Simulation summary

DFT (r2SCAN) predicts that CaRh4Bi12 [Im-3, no. 204] has a formation energy of -0.26 eV/atom.